Computed values

## Mg1 N1 Sc2 [P6<sub>3</sub>/mmc, No. 194]
r2SCAN, from the Fermi surface results
average plasma frequency ω<sub>p</sub>: 2.62 eV

## Cu2AlBSe4 [I-4]
DFT (r2SCAN) results
B<sub>0</sub>: 83 GPa

## Hf1 N1 Ta1 [P4/nmm, No. 129]
r2SCAN, from the optical spectrum results
ω<sub>p</sub>,intra: 5.13 eV

## In6 O12 Re1 [R-3, No. 148], (0001) facet
DFT (r2SCAN) results
γ<sub>surf</sub>: 0.8 J/m²

## B6 Cr2 V3 [Cmmm, No. 65]
DFT (r2SCAN) results
density: 5.81 g/cm^3
signed distance to the hull of all other phases (positive above): 12 meV per atom
cohesive energy per atom: 5.96 eV/atom
electronic density of states at the Fermi level N(E<sub>F</sub>): 0.50 per eV per atom

## Fe6 Ga6 Hf1 [Immm, No. 71]
DFT (r2SCAN) results
net magnetization: 1.1 μB per atom

## La3Zn3Ga2 [Cmcm]
DFT (r2SCAN) results
density: 6.58 g/cm^3
signed distance to the hull of all other phases (positive above): 26 meV per atom
cohesive energy per atom: 3.27 eV/atom
electronic density of states at the Fermi level N(E<sub>F</sub>): 0.60 per eV per atom

## Hf2 Si2 W1 [P4/mbm, No. 127]
DFT (r2SCAN) results
calculated band gap E<sub>g</sub>: 0.0 eV